Computed values

With r2SCAN, harmonic, we obtain for HfTi2N [Cmmm] a softest optical mode frequency at the Γ point (r2SCAN, negative for an unstable mode) of 149 cm⁻¹, a highest Γ-point phonon frequency without LO-TO splitting (r2SCAN) of 644 cm⁻¹, a r2SCAN frequency of the softest cell-doubling mode (imaginary shown as negative) of 73 cm⁻¹, a r2SCAN most negative phonon frequency (0 if no imaginary modes) of 0 cm⁻¹, a highest lattice vibrational frequency from the r2SCAN meta-GGA of 650 cm⁻¹ and an avg. phonon freq. (DFT, r2SCAN) of 297 cm⁻¹.

Calculations on orthorhombic perovskite NbSrO3 with r2SCAN, harmonic yield a softest optical mode frequency at the Γ point (r2SCAN, negative for an unstable mode) of 55 cm⁻¹, a highest Γ-point phonon frequency without LO-TO splitting (r2SCAN) of 727 cm⁻¹, a r2SCAN frequency of the softest cell-doubling mode (imaginary shown as negative) of 62 cm⁻¹, a r2SCAN most negative phonon frequency (0 if no imaginary modes) of 0 cm⁻¹, a highest lattice vibrational frequency from the r2SCAN meta-GGA of 727 cm⁻¹ and an avg. phonon freq. (DFT, r2SCAN) of 312 cm⁻¹.

With r2SCAN, harmonic, we obtain for Sn3GaBa2 [P3m1] (element: Ga) a softest optical mode frequency at the Γ point (r2SCAN, negative for an unstable mode) of 56 cm⁻¹, a highest Γ-point phonon frequency without LO-TO splitting (r2SCAN) of 189 cm⁻¹, a r2SCAN frequency of the softest cell-doubling mode (imaginary shown as negative) of 33 cm⁻¹, a r2SCAN most negative phonon frequency (0 if no imaginary modes) of 0 cm⁻¹, a highest lattice vibrational frequency from the r2SCAN meta-GGA of 189 cm⁻¹ and an avg. phonon freq. (DFT, r2SCAN) of 96 cm⁻¹.

Calculations on gittinsite (ZrCaSi2O7) (element: Ca) with r2SCAN, harmonic yield a softest optical mode frequency at the Γ point (r2SCAN, negative for an unstable mode) of 83 cm⁻¹, a highest Γ-point phonon frequency without LO-TO splitting (r2SCAN) of 1038 cm⁻¹, a r2SCAN frequency of the softest cell-doubling mode (imaginary shown as negative) of 72 cm⁻¹, a r2SCAN most negative phonon frequency (0 if no imaginary modes) of 0 cm⁻¹, a highest lattice vibrational frequency from the r2SCAN meta-GGA of 1103 cm⁻¹ and an avg. phonon freq. (DFT, r2SCAN) of 461 cm⁻¹.

With r2SCAN, harmonic, we obtain for OsGa3 [P42/mnm] a softest optical mode frequency at the Γ point (r2SCAN, negative for an unstable mode) of 71 cm⁻¹, a highest Γ-point phonon frequency without LO-TO splitting (r2SCAN) of 307 cm⁻¹, a r2SCAN frequency of the softest cell-doubling mode (imaginary shown as negative) of 61 cm⁻¹, a r2SCAN most negative phonon frequency (0 if no imaginary modes) of 0 cm⁻¹, a highest lattice vibrational frequency from the r2SCAN meta-GGA of 330 cm⁻¹ and an avg. phonon freq. (DFT, r2SCAN) of 164 cm⁻¹.

With r2SCAN, harmonic, we obtain for Hg2Mg [I4/mmm] a softest optical mode frequency at the Γ point (r2SCAN, negative for an unstable mode) of 63 cm⁻¹, a highest Γ-point phonon frequency without LO-TO splitting (r2SCAN) of 208 cm⁻¹, a r2SCAN frequency of the softest cell-doubling mode (imaginary shown as negative) of 25 cm⁻¹, a r2SCAN most negative phonon frequency (0 if no imaginary modes) of 0 cm⁻¹, a highest lattice vibrational frequency from the r2SCAN meta-GGA of 221 cm⁻¹ and an avg. phonon freq. (DFT, r2SCAN) of 90 cm⁻¹.

With r2SCAN, harmonic, we obtain for AgLuTe2 [P3m1] a softest optical mode frequency at the Γ point (r2SCAN, negative for an unstable mode) of 51 cm⁻¹, a highest Γ-point phonon frequency without LO-TO splitting (r2SCAN) of 160 cm⁻¹, a r2SCAN frequency of the softest cell-doubling mode (imaginary shown as negative) of 16 cm⁻¹, a r2SCAN most negative phonon frequency (0 if no imaginary modes) of 0 cm⁻¹, a highest lattice vibrational frequency from the r2SCAN meta-GGA of 172 cm⁻¹ and an avg. phonon freq. (DFT, r2SCAN) of 91 cm⁻¹.

Calculations on NiBa3O4 [R-3c] with harmonic phonons (r2SCAN, with PBEsol+U's Born charges) yield a softest optical mode frequency at the Γ point (r2SCAN, negative for an unstable mode) of -417 cm⁻¹, a highest Γ-point phonon frequency without LO-TO splitting (r2SCAN) of 607 cm⁻¹, a r2SCAN frequency of the softest cell-doubling mode (imaginary shown as negative) of -385 cm⁻¹, a r2SCAN most negative phonon frequency (0 if no imaginary modes) of -417 cm⁻¹ and a highest lattice vibrational frequency from the r2SCAN meta-GGA of 626 cm⁻¹.

Calculations on Li2CsBS3 [Pnma] with r2SCAN+rVV10, harmonic yield a softest optical mode frequency at the Γ point (r2SCAN, negative for an unstable mode) of 34 cm⁻¹, a highest Γ-point phonon frequency without LO-TO splitting (r2SCAN) of 878 cm⁻¹, a r2SCAN frequency of the softest cell-doubling mode (imaginary shown as negative) of 30 cm⁻¹, a r2SCAN most negative phonon frequency (0 if no imaginary modes) of 0 cm⁻¹, a highest lattice vibrational frequency from the r2SCAN meta-GGA of 902 cm⁻¹ and an avg. phonon freq. (DFT, r2SCAN) of 294 cm⁻¹.

With r2SCAN, harmonic, we obtain for Cd4OF6 [P42/nmc] a softest optical mode frequency at the Γ point (r2SCAN, negative for an unstable mode) of 77 cm⁻¹, a highest Γ-point phonon frequency without LO-TO splitting (r2SCAN) of 490 cm⁻¹, a r2SCAN frequency of the softest cell-doubling mode (imaginary shown as negative) of 48 cm⁻¹, a r2SCAN most negative phonon frequency (0 if no imaginary modes) of 0 cm⁻¹, a highest lattice vibrational frequency from the r2SCAN meta-GGA of 513 cm⁻¹ and an avg. phonon freq. (DFT, r2SCAN) of 229 cm⁻¹.

Calculations on Sc3Se2S2 [C2/m] with r2SCAN+rVV10, harmonic yield a softest optical mode frequency at the Γ point (r2SCAN, negative for an unstable mode) of 120 cm⁻¹, a highest Γ-point phonon frequency without LO-TO splitting (r2SCAN) of 340 cm⁻¹, a r2SCAN frequency of the softest cell-doubling mode (imaginary shown as negative) of 53 cm⁻¹, a r2SCAN most negative phonon frequency (0 if no imaginary modes) of 0 cm⁻¹, a highest lattice vibrational frequency from the r2SCAN meta-GGA of 343 cm⁻¹ and an avg. phonon freq. (DFT, r2SCAN) of 202 cm⁻¹.

With r2SCAN+rVV10, harmonic, we obtain for CaLi2SiO4 [I-42m] a softest optical mode frequency at the Γ point (r2SCAN, negative for an unstable mode) of 205 cm⁻¹, a highest Γ-point phonon frequency without LO-TO splitting (r2SCAN) of 892 cm⁻¹, a r2SCAN frequency of the softest cell-doubling mode (imaginary shown as negative) of 115 cm⁻¹, a r2SCAN most negative phonon frequency (0 if no imaginary modes) of 0 cm⁻¹, a highest lattice vibrational frequency from the r2SCAN meta-GGA of 1006 cm⁻¹ and an avg. phonon freq. (DFT, r2SCAN) of 451 cm⁻¹.

With r2SCAN, harmonic, we obtain for TiGe2O6 [C2/c] a softest optical mode frequency at the Γ point (r2SCAN, negative for an unstable mode) of 63 cm⁻¹, a highest Γ-point phonon frequency without LO-TO splitting (r2SCAN) of 981 cm⁻¹, a r2SCAN frequency of the softest cell-doubling mode (imaginary shown as negative) of 25 cm⁻¹, a r2SCAN most negative phonon frequency (0 if no imaginary modes) of 0 cm⁻¹, a highest lattice vibrational frequency from the r2SCAN meta-GGA of 995 cm⁻¹ and an avg. phonon freq. (DFT, r2SCAN) of 422 cm⁻¹.

With r2SCAN, harmonic, we obtain for AlSc3O6 [R-3] a softest optical mode frequency at the Γ point (r2SCAN, negative for an unstable mode) of 175 cm⁻¹, a highest Γ-point phonon frequency without LO-TO splitting (r2SCAN) of 708 cm⁻¹, a r2SCAN frequency of the softest cell-doubling mode (imaginary shown as negative) of 120 cm⁻¹, a r2SCAN most negative phonon frequency (0 if no imaginary modes) of 0 cm⁻¹, a highest lattice vibrational frequency from the r2SCAN meta-GGA of 762 cm⁻¹ and an avg. phonon freq. (DFT, r2SCAN) of 407 cm⁻¹.

With r2SCAN+rVV10, harmonic, we obtain for Gd4Te7 [P2] a softest optical mode frequency at the Γ point (r2SCAN, negative for an unstable mode) of 32 cm⁻¹, a highest Γ-point phonon frequency without LO-TO splitting (r2SCAN) of 153 cm⁻¹, a r2SCAN frequency of the softest cell-doubling mode (imaginary shown as negative) of 25 cm⁻¹, a r2SCAN most negative phonon frequency (0 if no imaginary modes) of 0 cm⁻¹, a highest lattice vibrational frequency from the r2SCAN meta-GGA of 161 cm⁻¹ and an avg. phonon freq. (DFT, r2SCAN) of 100 cm⁻¹.

Calculations on spinel In2ZnO4 (element: Zn) with r2SCAN, harmonic yield a softest optical mode frequency at the Γ point (r2SCAN, negative for an unstable mode) of 80 cm⁻¹, a highest Γ-point phonon frequency without LO-TO splitting (r2SCAN) of 596 cm⁻¹, a r2SCAN frequency of the softest cell-doubling mode (imaginary shown as negative) of 72 cm⁻¹, a r2SCAN most negative phonon frequency (0 if no imaginary modes) of 0 cm⁻¹, a highest lattice vibrational frequency from the r2SCAN meta-GGA of 596 cm⁻¹ and an avg. phonon freq. (DFT, r2SCAN) of 320 cm⁻¹.

Calculations on Ti2PbO6 [Pbcn] with r2SCAN, harmonic yield a softest optical mode frequency at the Γ point (r2SCAN, negative for an unstable mode) of 65 cm⁻¹, a highest Γ-point phonon frequency without LO-TO splitting (r2SCAN) of 820 cm⁻¹, a r2SCAN frequency of the softest cell-doubling mode (imaginary shown as negative) of 38 cm⁻¹, a r2SCAN most negative phonon frequency (0 if no imaginary modes) of 0 cm⁻¹, a highest lattice vibrational frequency from the r2SCAN meta-GGA of 820 cm⁻¹ and an avg. phonon freq. (DFT, r2SCAN) of 363 cm⁻¹.

With r2SCAN, harmonic, we obtain for Y2Ge2O7 [P43212] a softest optical mode frequency at the Γ point (r2SCAN, negative for an unstable mode) of 65 cm⁻¹, a highest Γ-point phonon frequency without LO-TO splitting (r2SCAN) of 887 cm⁻¹, a r2SCAN frequency of the softest cell-doubling mode (imaginary shown as negative) of 38 cm⁻¹, a r2SCAN most negative phonon frequency (0 if no imaginary modes) of 0 cm⁻¹, a highest lattice vibrational frequency from the r2SCAN meta-GGA of 896 cm⁻¹ and an avg. phonon freq. (DFT, r2SCAN) of 378 cm⁻¹.

Calculations on TiP-type HfAs with r2SCAN, harmonic yield a softest optical mode frequency at the Γ point (r2SCAN, negative for an unstable mode) of 76 cm⁻¹, a highest Γ-point phonon frequency without LO-TO splitting (r2SCAN) of 246 cm⁻¹, a r2SCAN frequency of the softest cell-doubling mode (imaginary shown as negative) of 43 cm⁻¹, a r2SCAN most negative phonon frequency (0 if no imaginary modes) of 0 cm⁻¹, a highest lattice vibrational frequency from the r2SCAN meta-GGA of 256 cm⁻¹ and an avg. phonon freq. (DFT, r2SCAN) of 157 cm⁻¹.

With r2SCAN, harmonic, we obtain for In2AgSbTe2 [I-4m2] a softest optical mode frequency at the Γ point (r2SCAN, negative for an unstable mode) of 30 cm⁻¹, a highest Γ-point phonon frequency without LO-TO splitting (r2SCAN) of 177 cm⁻¹, a r2SCAN frequency of the softest cell-doubling mode (imaginary shown as negative) of 24 cm⁻¹, a highest lattice vibrational frequency from the r2SCAN meta-GGA of 187 cm⁻¹, an avg. phonon freq. (DFT, r2SCAN) of 105 cm⁻¹ and an upper bound over lower bound of the lowest forbidden phonon frequency range (DFT-r2SCAN, 1 if there is none) of 1.06.

Calculations on NiCoV6 [Pm-3] with r2SCAN, harmonic yield a softest optical mode frequency at the Γ point (r2SCAN, negative for an unstable mode) of 167 cm⁻¹, a highest Γ-point phonon frequency without LO-TO splitting (r2SCAN) of 361 cm⁻¹, a r2SCAN frequency of the softest cell-doubling mode (imaginary shown as negative) of 112 cm⁻¹, a r2SCAN most negative phonon frequency (0 if no imaginary modes) of 0 cm⁻¹, a highest lattice vibrational frequency from the r2SCAN meta-GGA of 361 cm⁻¹ and an avg. phonon freq. (DFT, r2SCAN) of 224 cm⁻¹.

With r2SCAN, harmonic, we obtain for Fe4MnSi3 [Amm2] a softest optical mode frequency at the Γ point (r2SCAN, negative for an unstable mode) of 49 cm⁻¹, a highest Γ-point phonon frequency without LO-TO splitting (r2SCAN) of 463 cm⁻¹, a r2SCAN frequency of the softest cell-doubling mode (imaginary shown as negative) of -124 cm⁻¹, a r2SCAN most negative phonon frequency (0 if no imaginary modes) of -124 cm⁻¹ and a highest lattice vibrational frequency from the r2SCAN meta-GGA of 463 cm⁻¹.

With r2SCAN, harmonic, we obtain for Bi2Pt3S2 [I2_13] a softest optical mode frequency at the Γ point (r2SCAN, negative for an unstable mode) of 26 cm⁻¹, a highest Γ-point phonon frequency without LO-TO splitting (r2SCAN) of 352 cm⁻¹, a r2SCAN frequency of the softest cell-doubling mode (imaginary shown as negative) of -6 cm⁻¹ and a highest lattice vibrational frequency from the r2SCAN meta-GGA of 352 cm⁻¹.

Calculations on SnZr2Ge3 [Pmma] with r2SCAN, harmonic yield a softest optical mode frequency at the Γ point (r2SCAN, negative for an unstable mode) of 47 cm⁻¹, a highest Γ-point phonon frequency without LO-TO splitting (r2SCAN) of 233 cm⁻¹, a r2SCAN frequency of the softest cell-doubling mode (imaginary shown as negative) of 28 cm⁻¹, a r2SCAN most negative phonon frequency (0 if no imaginary modes) of 0 cm⁻¹, a highest lattice vibrational frequency from the r2SCAN meta-GGA of 234 cm⁻¹ and an avg. phonon freq. (DFT, r2SCAN) of 157 cm⁻¹.

With r2SCAN, harmonic, we obtain for GaScO3 [P6_3cm] a softest optical mode frequency at the Γ point (r2SCAN, negative for an unstable mode) of 115 cm⁻¹, a highest Γ-point phonon frequency without LO-TO splitting (r2SCAN) of 718 cm⁻¹, a r2SCAN frequency of the softest cell-doubling mode (imaginary shown as negative) of 68 cm⁻¹, a r2SCAN most negative phonon frequency (0 if no imaginary modes) of 0 cm⁻¹, a highest lattice vibrational frequency from the r2SCAN meta-GGA of 734 cm⁻¹ and an avg. phonon freq. (DFT, r2SCAN) of 381 cm⁻¹.

With r2SCAN, harmonic, we obtain for hexacelsian (Al2BaSi2O8) [P-3] (at: L) a softest optical mode frequency at the Γ point (r2SCAN, negative for an unstable mode) of 85 cm⁻¹, a highest Γ-point phonon frequency without LO-TO splitting (r2SCAN) of 1177 cm⁻¹, a r2SCAN frequency of the softest cell-doubling mode (imaginary shown as negative) of -19 cm⁻¹, a r2SCAN most negative phonon frequency (0 if no imaginary modes) of -19 cm⁻¹, a highest lattice vibrational frequency from the r2SCAN meta-GGA of 1265 cm⁻¹ and a r²SCAN minimum phonon frequency at L (imaginary frequencies reported as negative) of -19 cm⁻¹.

With r2SCAN+rVV10, harmonic, we obtain for InAsTe3 [R3m] (element: As) a softest optical mode frequency at the Γ point (r2SCAN, negative for an unstable mode) of 39 cm⁻¹, a highest Γ-point phonon frequency without LO-TO splitting (r2SCAN) of 188 cm⁻¹, a r2SCAN frequency of the softest cell-doubling mode (imaginary shown as negative) of -14 cm⁻¹, a r2SCAN most negative phonon frequency (0 if no imaginary modes) of -14 cm⁻¹ and a highest lattice vibrational frequency from the r2SCAN meta-GGA of 189 cm⁻¹.

Calculations on InLaO [P4/nmm] with r2SCAN, harmonic yield a softest optical mode frequency at the Γ point (r2SCAN, negative for an unstable mode) of 38 cm⁻¹, a highest Γ-point phonon frequency without LO-TO splitting (r2SCAN) of 388 cm⁻¹, a r2SCAN frequency of the softest cell-doubling mode (imaginary shown as negative) of 21 cm⁻¹, a r2SCAN most negative phonon frequency (0 if no imaginary modes) of 0 cm⁻¹, a highest lattice vibrational frequency from the r2SCAN meta-GGA of 487 cm⁻¹ and an avg. phonon freq. (DFT, r2SCAN) of 179 cm⁻¹.

With r2SCAN, harmonic, we obtain for BaPd2In3 [Cmcm] (element: In) a softest optical mode frequency at the Γ point (r2SCAN, negative for an unstable mode) of 48 cm⁻¹, a highest Γ-point phonon frequency without LO-TO splitting (r2SCAN) of 208 cm⁻¹, a r2SCAN frequency of the softest cell-doubling mode (imaginary shown as negative) of 30 cm⁻¹, a r2SCAN most negative phonon frequency (0 if no imaginary modes) of 0 cm⁻¹, a highest lattice vibrational frequency from the r2SCAN meta-GGA of 208 cm⁻¹ and an avg. phonon freq. (DFT, r2SCAN) of 105 cm⁻¹.

With r2SCAN+rVV10, harmonic, we obtain for Al2GaTe3 [C2/m] a softest optical mode frequency at the Γ point (r2SCAN, negative for an unstable mode) of 43 cm⁻¹, a highest Γ-point phonon frequency without LO-TO splitting (r2SCAN) of 422 cm⁻¹, a r2SCAN frequency of the softest cell-doubling mode (imaginary shown as negative) of 12 cm⁻¹, a r2SCAN most negative phonon frequency (0 if no imaginary modes) of 0 cm⁻¹, a highest lattice vibrational frequency from the r2SCAN meta-GGA of 422 cm⁻¹ and an avg. phonon freq. (DFT, r2SCAN) of 168 cm⁻¹.

Calculations on AlScCO [R-3m] with r2SCAN, harmonic yield a softest optical mode frequency at the Γ point (r2SCAN, negative for an unstable mode) of 136 cm⁻¹, a highest Γ-point phonon frequency without LO-TO splitting (r2SCAN) of 759 cm⁻¹, a r2SCAN frequency of the softest cell-doubling mode (imaginary shown as negative) of 83 cm⁻¹, a r2SCAN most negative phonon frequency (0 if no imaginary modes) of 0 cm⁻¹, a highest lattice vibrational frequency from the r2SCAN meta-GGA of 787 cm⁻¹ and an avg. phonon freq. (DFT, r2SCAN) of 420 cm⁻¹.

With r2SCAN, harmonic, we obtain for Sr5Ge3 [I4/mcm] a softest optical mode frequency at the Γ point (r2SCAN, negative for an unstable mode) of 31 cm⁻¹, a highest Γ-point phonon frequency without LO-TO splitting (r2SCAN) of 200 cm⁻¹, a r2SCAN frequency of the softest cell-doubling mode (imaginary shown as negative) of -8 cm⁻¹, a r2SCAN most negative phonon frequency (0 if no imaginary modes) of -8 cm⁻¹ and a highest lattice vibrational frequency from the r2SCAN meta-GGA of 200 cm⁻¹.